Calculated properties

As₄Hg₂SiSn (space group I-42m); HSE12s; calculated bandgap: 0.00 eV
AuPt₂ (space group Fd-3m); EAM (force field); average volume per atom: 16.4 Å³/atom
BiCdK₂SbSr (space group I2₁2₁2₁); r2SCAN meta-GGA; compression modulus: 20 GPa
AsCo₂SiY (space group Fmm2); r²SCAN+rVV10; magnetization M: 0.28 Bohr magnetons per atom
Ca₄F₄SSe (space group C2/m); r2SCAN meta-GGA; ρ: 3.231 g/cm³; mean nearest-neighbour (NN) spacing: 2.432 angstrom; a-axis length: 14.82 angstrom; b-axis length: 3.959 angstrom; lattice constant c: 6.861 angstrom; conventional unit cell angle β: 117.6 °
SnTi₂Zn (space group P4/mmm); r2SCAN meta-GGA; ρ: 6.815 g/cm³; mean nearest-neighbour (NN) spacing: 2.865 angstrom; a-axis length: 4.052 angstrom; lattice constant c: 4.153 angstrom; Sn-site bond length averaged over the 12 nearest neighbours: 2.889 angstrom
CGaTi₃ (space group Cmcm), -2.4% strain along [001], no Poisson relaxation; MACE-MPA-0 (machine-learned potential) (remark: without LO-TO splitting); highest phonon wavenumber at q = 0 (without LO–TO splitting): 525 1/cm
calcite-type InBO3 (space group R-3c); r2SCAN meta-GGA; single-crystal elastic constant C44: 72.46 GPa; highest phonon frequency at q = 0 for the cell used in the calculation: 1226 1/cm; Poisson's ratio (Hill): 0.307; vL (polycrystal): 7.112 km/s; S-wave velocity of the polycrystalline material: 3.754 km/s; Debye temperature from elastic constants: 570.0 K
Cd₂MgO₃ (space group P-3m1); PET-MAD-S 1.6 (machine-learned potential); average volume per atom: 11.8 Å³/atom
BaMg2O3 (space group Immm), +0.8% biaxial strain in the (100) plane; DFT (PBEsol) (remark: without LO-TO splitting); highest phonon wavenumber at q = 0 (without LO–TO splitting): 504 1/cm
SnTi₃ (space group Pm-3m), -0.5% uniaxial strain parallel to [111]; PET-MAD-S 1.6 (machine-learned potential); minimum optical phonon frequency ω_min at the Γ point (imaginary modes negative): 171.4 1/cm
AlMnTe (space group F-43m); DFT (PBEsol) (remark: not the ground state); formation energy per atom: 0.57 eV atom⁻¹